compound & space group & theory & remark & maximum zone-center phonon frequency (no LO-TO splitting) [cm^-1] \\
\hline
CoPt3 & Pmmn & SevenNet-l3i5 (machine-learned potential) & without LO-TO splitting & 192 \\
Sn$_3$Pd$_2$RuMg$_3$ & P$\bar{6}$2m & PBEsol & without LO-TO splitting & 256 \\